First-principles data

Task: estimate the transition-state theory on optB88-vdW//r2SCAN+rVV10 result for the reaction Hf(NO3)4 → HfN4O12* (with its ring open) at a full inhibitor layer of aniline (bound by aniline → C6H6N* + ½ H2; 1.9 per nm²) on clean (0001) surface of ruthenium (cell footprint 1.57 nm², gas pressure set to 10 Pa) (remark: not checked against measurements; from a constrained structure, not a true saddle; with estimated vibrations).
Answer: log10 of the net rate per site in s⁻¹ at 150 °C, ignoring competing reactions 4.1, log10 of the net rate per site in s⁻¹ at 250 °C, ignoring competing reactions 4.0 and log10 of the net rate per site in s⁻¹ at 350 °C, ignoring competing reactions 4.0

Task: estimate the r2SCAN+rVV10 result for Ca:ZrO2 in the antipolar Pbca phase, 3.12 cation% Ca, with compensating V_O on 1.56% of O sites (epitaxially strained to the (001) plane of the polar phase at 0% biaxial strain, in its own lowest-energy orientation, single Zr31CaO63 SQS).
Answer: V per cation 34.00 Å^3 and mean of the two in-plane normal stresses (positive in tension) 1.5 GPa

Q: What does harmonic transition-state theory on optB88-vdW//rev-vdW-DF2 give for decomposition of adsorbed Al(CH2CHCH2)(CH3)2 to adsorbed Al(CH3)2 and adsorbed CH2CHCH2 on Al/Ni-terminated NiAl(110) (remark: the same calculation in rev-vdW-DF2 missed its lab check on barriers; the saddle has no imaginary mode on a rigid slab)?
A: The 200 °C forward rate constant, log10(k/s⁻¹) is 10.9, the 300 °C forward rate constant, log10(k/s⁻¹) is 11.3, the 400 °C forward rate constant, log10(k/s⁻¹) is 11.6, the log10 of the site-normalized backward rate constant in s⁻¹ at unit coverages, 300 °C is 8.6 and the log10 of the reactive sticking coefficient at 300 °C is 0.0.

Q: What does HSE06 on r2SCAN geometries give for an O atom (bonded to 1 In and 2 Ga; 2.67 Å from the defect) at an O vacancy holding one H (charge +1; as H on metal; the missing O was bonded to 2 In and 1 Ga; nearest metals Ga at 1.9 Å, In at 2.1 Å, In at 2.5 Å, Ga at 3.3 Å and In at 3.7 Å) in a-InGaZnO4 (low density, 4.75 g/cc) (remark: such values missed their lab check; a learned potential made the glass)?
A: The ¹⁷O quadrupolar coupling constant C_Q is 5.57 MHz.

Task: estimate the ωB97X-D3(BJ) result for the reactant complex for HfCl4 + cyclo[NHSiH2NHSiH2] → Hf(NHSiH2NHSiH2Cl)Cl3 in the gas phase (singlet; second reactant: a molecular model of a silazane ring of two Si; surface modeled: silicon nitride).
Answer: d(Hf–Cl) for the bond broken by the reaction 2.35 angstrom, MBO(Hf–Cl) for the bond broken during the reaction 1.05, d(Si–N) for the bond broken by the reaction 1.80 angstrom, MBO(Si–N) for the bond broken during the reaction 0.88, Hf-N bond distance (bond that forms during the reaction) 2.33 angstrom and Mayer bond index of the Hf-N bond that the reaction creates 0.42

Task: estimate the r2SCAN result for brittle cleavage along a (111) sheet of Mn solutes occupying Cu lattice sites in Cu (space group Fm-3m, No. 225) (Γ_Mn = 4.52 nm⁻² (1 per 4 primitive 2D cells), cell charge q = 0, cleaved between atomic planes spaced by 2.06 Å) (remark: not checked against measurements).
Answer: relaxed W_sep (total for the two surfaces) 2.99 J/m²

Q: What does r2SCAN+rVV10//rev-vdW-DF2 give for the reaction Al(CH3)2Cl2* + Ti(CH3)Cl2* → Ti(CH3)2Cl2* + Al(CH3)Cl2* on Al-terminated γ-TiAl(110) (remark: this method puts whole depositions too far uphill; the energy of spin polarization is rev-vdW-DF2's; the slab's lower magnetic state isn't used)?
A: The reaction energy with each species adsorbed separately is -0.76 eV.

Q: What does PBEsol give for the 180° ferroelectric domain wall parallel to (010) in the polar orthorhombic (Pca2_1) phase of ZrO2 (with the tetragonal pattern reversed and the polar layers in register, which is locally Pbca, strained across the polar axis by +3% along a and 0% along b) (remark: not checked against measurements)?
A: The domain wall energy is 18.1 mJ/m², the Em of the whole wall for one step, with O retained in its cation tetrahedron is 589.6 mJ/m² and the polarisation jump ΔP across the wall, oxygen not leaving its cation tetrahedron is 95.3 μC/cm².

Q: What does r2SCAN + Landauer transport give for the fcc Rh(001) / 15.6 O atoms per nm² / fcc Rh(001) junction (listed from the bottom up, close-packed rows parallel) (remark: this method missed its lab check on sharp joins of pure metals; an idealized interface)?
A: The resistance-area product is 0.649 fΩ m², the mean electron reflectivity is 60.6 % and the Landauer conductance per unit area is 0.9333 ×10¹⁵ S/m².

Q: What does transition-state theory on optB88-vdW//r2SCAN+rVV10 give for the reaction HfCp2Cl2 → Hf(C5H5)2Cl* + Cl* (HfCp2Cl2 = dichlorobis(cyclopentadienyl)hafnium) at a full inhibitor layer of butanethiol (bound by BuSH → C4H9* + S* + ½ H2; 2.7 per nm²), less one molecule per cell, on clean (110) surface of tungsten (cell footprint 1.48 nm², gas pressure set to 10 Pa) (remark: not checked against measurements; other bonds change too; the inhibitors move aside, over an unknown barrier; the product can fall back, so it assumes a further step that takes 1 s; with estimated vibrations)?
A: The log10 of the net rate per site in s⁻¹ at 150 °C, ignoring competing reactions is -3.0, the log10 of the net rate per site in s⁻¹ at 250 °C, ignoring competing reactions is -5.3 and the log10 of the net rate per site in s⁻¹ at 350 °C, ignoring competing reactions is -6.8.

Task: estimate the r2SCAN result for an O vacancy holding two H in amorphous In-Ga-Zn oxide (In:Ga:Zn = 5:1:6) (Fermi level at the conduction-band minimum, relative to ½O2 and ½H2) (remark: a learned potential made the glass; not checked against measurements; some of its traps are shallow in r2SCAN, and may ionise in a larger cell).
Answer: standard deviation of the formation energy over sites, charge state 0 0.28 eV

Q: What does r2SCAN+rVV10//rev-vdW-DF2 give for the reaction MoOCl4* → MoOCl3* + Cl* on Si-terminated tetragonal MoSi2(112) precovered with 19.4 Mo per nm² (1.24 nm² cell) (remark: the same calculation in rev-vdW-DF2 missed its lab check on clean surfaces' barriers; the saddle has no imaginary mode on a rigid slab; an earlier saddle may be higher)?
A: The ETS − E(gas-phase reactant) is -8.45 eV.

Q: What does r2SCAN with HSE06 band edges give for the N_C defect in B4C (space group Cm, No. 8) (at the 2a Wyckoff position with 4 B nearest neighbours, average distance 1.56 Å) (remark: such peaks were too low in GaN; this method missed its lab check on levels)?
A: The luminescence band maximum for radiative capture of a hole by the defect with charge -1 is 1.79 eV.

Task: estimate the rev-vdW-DF2//r2SCAN+rVV10 result for fluorinated wz-ZnO(10-10) (11.9 F/nm²) with adsorbed HfCl4 (0.75 intact molecules per nm²) (remark: not checked against measurements; the surface is metastable, as it has a lower form; at best metastable, as a reacted form is lower in r2SCAN+rVV10; a bond of the surface opens).
Answer: adsorption energy, negative when adsorption is favourable -1.54 eV

Task: estimate the r2SCAN result for an O atom (bonded to 2 In and 1 Ga; 3.44 Å from the defect) at an O vacancy holding one H (charge -1; as H on metal; the missing O was bonded to 2 In and 1 Ga; nearest metals Ga at 1.7 Å, In at 2.1 Å, Zn at 2.7 Å, In at 3.4 Å and Zn at 3.5 Å) in In-Ga-Zn oxide (amorphous, 4:2:3 metal atomic ratio) (remark: such values missed their lab check; a learned potential made the glass; it may ionize in a larger cell; metals trap two of the electrons, and in HSE06 such forms are almost never as stable as charge +1; includes a lasting rearrangement of the glass).
Answer: ¹⁷O quadrupolar coupling constant C_Q 4.53 MHz and EFG asymmetry parameter η 0.32

Task: estimate the r2SCAN+rVV10 result for an S vacancy with added 2 F near the interface of amorphous SiO2 on monolayer MoS2 (within 1L MoS2, 1.5 Å away from interface no. 1) (remark: one site in one model; one charge is only metastable; the defect moves or rebonds away from this site; includes a wider rearrangement of the stack; the same calculation in HSE06 missed its lab check).
Answer: thermodynamic charge transition level ε(-1/-2) relative to the valence band maximum of monolayer MoS2 2.04 eV

Q: What does rev-vdW-DF2 give for the reaction SiCl* → Cl* + Si* on Si-terminated C54-TiSi2(111) (remark: this method missed its lab check)?
A: The Ea from the adsorbed reactant is 0.44 eV.

Q: What does transition-state theory on r2SCAN+rVV10 give for the reaction Ru(EtCp)2 → Ru(EtCp)* + EtCp* (Ru(EtCp)2 = bis(ethylcyclopentadienyl)ruthenium) on OH-covered Cu2O(100) (5.6 bridging OH per nm²), a model for native Cu oxide (cell footprint 1.43 nm², gas pressure set to 10 Pa) (remark: this method missed its lab check on sticking probabilities; the saddle may be that of another motion; with estimated vibrations)?
A: The log10 of the pre-exponential factor for the reaction from the adsorbed state in s⁻¹ at 250 °C is 13.5 and the base-10 logarithm of the unimolecular rate constant from the adsorbed state in s⁻¹ at 250 °C is -16.7.

Q: What does r2SCAN give for an In atom (bonded to 6 O; 3.90 Å from the defect) at interstitial H (charge -1; as H on metal; nearest metals Zn at 1.7 Å, Zn at 1.8 Å, Zn at 1.9 Å, In at 3.3 Å and In at 3.3 Å) in amorphous In-Ga-Zn oxide (In:Ga:Zn = 5:1:3) (remark: such values missed their lab check, which had only other elements; a learned potential made the glass; usually not the lowest form at this charge)?
A: The ¹¹⁵In NMR quadrupolar coupling parameter C_Q is 167 MHz and the EFG asymmetry parameter η is 0.32.

Q: What does DD-PBE0 on HSE06 geometries give for a nearest-neighbor C_Si–V_Si pair in zinc blende GeSi (space group F-43m, No. 216) (an ordered alloy, charge +1, spin 1/2, about Cs symmetry, nucleus: Ge with 3 Si at 2.40 to 2.43 Å, 4.16 Å from the atom with the most spin) (remark: sensitive to the k-mesh)?
A: The spin-up minus spin-down electron count in the atom's Voronoi cell is 0.160 electrons.

Task: estimate the r2SCAN result for a nearest-neighbor Al_Hf–V_O pair in monoclinic HfO2 (space group P21/c, No. 14) (charge -1, on the O site with 4 Hf at 2.14 to 2.25 Å, atom: O with 1 Al at 1.85 Å and 2 Hf at 2.03 to 2.13 Å, 1.9 Å from the defect) (remark: the vacancy's electrons may be shared out unevenly).
Answer: net Bader charge on O in the ground state -1.41 e and Bader charge difference Δq of O (defective minus pristine crystal) -0.12 e

Q: What does PBEsol + Boltzmann transport give for bcc Mo(110) roughened by 0.5 monolayer of its own atoms on random lattice sites and then with 3.6 Cl atoms per nm², deposited at random and annealed (average of 2 samples, 112 Å² surface supercell) (remark: the same calculation in r2SCAN missed its lab check)?
A: The diffuse scattering fraction 1 - p (0 for specular scattering) is 0.802, the current-direction-averaged slope of film resistivity versus inverse thickness per surface, thick-film limit is 8.22 μΩ cm nm, the surface-scattering contribution to the resistivity–thickness product per surface, thick-film limit, current along [001] is 9.61 μΩ cm nm and the surface-scattering contribution to the resistivity–thickness product per surface, thick-film limit, current along [1-10] is 6.83 μΩ cm nm.

Task: estimate the r2SCAN+rVV10//rev-vdW-DF2 result for CHCCH on the Si-terminated (111) surface of CoSi2 (remark: the same calculation in rev-vdW-DF2 missed its lab check).
Answer: formation energy referenced to gas-phase CH4 and H2 4.46 eV

Task: estimate the B2GP-PLYP-D3(BJ)//ωB97X-D3(BJ) result for the gas-phase dissociation MoCl(OMe) → Mo(OMe) + Cl (remark: not checked against measurements).
Answer: bond strength (BDE, 0 K) 4.37 eV